- RuCuAl2 (#67), (110) surface, d_slab = 4.3 Å: DFT-r2SCAN E_vac − E_F 4.72 eV
- In2PSb (P3m1), (11-20) surface, 8.7 Å film: DFT (LDA) γ_surf 0.46 J m-2
- HfSnO4 (#109), (110) surface, d_slab = 4.8 Å: DFT-r2SCAN mean nearest-neighbor separation 1.971 Å, slab thickness between the outermost nuclei 4.423 Å, minimum distance between any two atoms 1.947 Å
- W2B (I4/mcm), Mo substituting for W, under -2% of biaxial strain in the (001) plane, 1 in 16: BLYP electronic DOS in a window of about ±0.4 eV centered on the Fermi energy 0.561 states/eV per atom
- Ba2SrTi3O9 (#38), substitutional N impurity at the O site (site 3 of 5), N doping level: 11.1%: DFT-PBE M_tot per cell 1 μ_B, largest single-site spin moment (m_max) 0.854 μ_B
- HfSSe (C2/m), sheet, 3 layers: r2SCAN+D3(BJ) harmonic mean of the directional hole effective masses 0.207 m_e
- TaNbN2 (#187), (11-20) surface, d_slab = 7.4 Å: DFT-PBE mean nearest-neighbor separation 2.106 Å, slab thickness between the outermost nuclei 5.919 Å, minimum distance between any two atoms 2.014 Å
- Nb2WVO8 (#10), substitutional Se impurity at the O site (next to 2 Nb and 1 W), 1-in-16 replacement: DFT (LDA) electronic DOS in a window of about ±0.4 eV centered on the Fermi energy 0.535 states/eV per atom, spin polarization around the Fermi energy 26.61 %, M_tot per cell 3.591 μ_B, largest single-site spin moment (m_max) 1.110 μ_B
- Li2GaAlO4 (C2/m), (010) surface, 4.3 Å film: DFT-PBE VBM depth below vacuum 5.34 eV
- W2Ta (P-3m1), (10-10) surface, 7.9 Å film: WC (remark: doubtful: it includes the strain energy of another functional's geometry) γ_surf 3.73 J m-2
- TiPdSi2 (#26), (010) surface, d_slab = 14.3 Å: DFT-PBEsol γ_surf 1.57 J m-2
- TaNb, slab model of the (010) surface, roughly 14 Å in thickness, a {110} face of the cubic parent, outermost niobium substituted with vanadium: LDA (VWN) electronic DOS in a window of about ±0.2 eV centered on the Fermi energy 1.496 states/eV per atom
- magnesium metavanadate (MgV2O6) (#12): DFT-PBEsol calculated lowest direct band-gap energy E_dir 2.711 eV
- vacancy-ordered double perovskite Cs2PtCl6 (Fm-3m): DFT (LDA) heat of formation -1.52 eV/atom
- PtNiAl2 (#31): PET-OMat-S (machine-learned potential) G_H 49.02 GPa, isotropic Young's modulus in the Voigt–Reuss–Hill (VRH) scheme 132.4 GPa, VRH Poisson's ratio 0.350, longitudinal wave velocity of the polycrystalline aggregate 4.828 km s⁻¹, transverse wave speed c_T in a polycrystalline solid 2.317 km s⁻¹, elastic-constant Debye temperature T_D 321.9 K
- CdZnSe2 (#160), (11-20) surface, d_slab = 6.2 Å: DFT-PBEsol mean nearest-neighbor separation 2.449 Å, slab thickness between the outermost nuclei 4.635 Å, minimum distance between any two atoms 2.380 Å
- TaNbCTe (#44), (100) surface, d_slab = 4.8 Å: vdW-DF-cx E_vac − E_F 3.96 eV
- Zn2HfO4 (#227), substitutional Y impurity at the Hf site, 1-in-4 replacement: PW91 (remark: doubtful: the moment doesn't fit the electron count, so bands are partly filled on this k-mesh) M_tot per cell 0.776 μ_B, largest single-site spin moment (m_max) 0.055 μ_B
- Pb2TeS (R-3m), (11-20) surface, 10.9 Å film: PET-OMAD-S (machine-learned potential) γ_surf 0.47 J m-2
- TiSn2S6 (C2/m), sheet, 2 layers: MACE-MPA-0+D3(BJ) (machine-learned potential) cleavage energy 0.46 J m-2
- SrLa, (11-20) film, about 12 Å thick: DFT-PBEsol a 6.439 Å, lattice parameter b 6.673 Å, mean nearest-neighbor separation 3.532 Å, vertical distance between the top and bottom atoms 10.45 Å
- In6Te3SeS2, two-dimensional crystal: DFT-PBE (remark: doubtful: it includes the strain energy of another functional's geometry) heat of formation -0.41 eV/atom
- barium peroxide (BaO2) (#71), neutral interstitial Li, 24-atom supercell at -1.6% (100) epitaxial strain: DFT-PBE calculated maximum bandgap in the neighbourhood of the Fermi energy 2.226 eV, calculated gap between the highest occupied and lowest unoccupied levels 0.000 eV
- β-tin nitride, (0001) surface, d_slab = 3.4 Å: PBE+D3(BJ) (remark: doubtful: it includes the strain energy of another functional's geometry) γ_surf 1.03 J m-2
- SnSi4C3Ge2 (#160), (11-20) surface, d_slab = 3.5 Å: DFT-PBE EA 4.04 eV
- Ni2AuIn2 (#156), (11-20) surface, d_slab = 8.6 Å: DFT-PBEsol calculated electronic band gap 0.00 eV
- In2O3 (C2/m), (001) surface, 6.6 Å film: vdW-DF2 calculated lowest direct band-gap energy E_dir 0.940 eV; vs experiment: bulk In2O3 (cubic, Ia-3): band gap 2.8 eV (direct)
- HfZrVTe6 (#8), two-dimensional crystal, 1L nanosheet: DFT-r2SCAN E_vac − E_F 5.16 eV
- TiGeSi (#15), (010) surface, d_slab = 4.2 Å: DFT-PBEsol γ_surf 1.71 J m-2
- Li3CrO4 (Pmn21), neutral Li-on-Cr antisite, 32-atom cell: DFT-PBEsol M_tot per cell 0.999 μ_B, largest single-site spin moment (m_max) 0.544 μ_B
- niobium disulfide (NbS2) (#194), two-dimensional crystal, number of layers: 3: PBE+D3(BJ) E_vac − E_F 6.13 eV
- boron nitride (BN) (#187), neutral N vacancy (site 1 of 2), supercell size: 48 atoms: DFT (LDA) (remark: doubtful: the moment doesn't fit the electron count, so bands are partly filled on this k-mesh) M_tot per cell 0.804 μ_B, largest single-site spin moment (m_max) 0.158 μ_B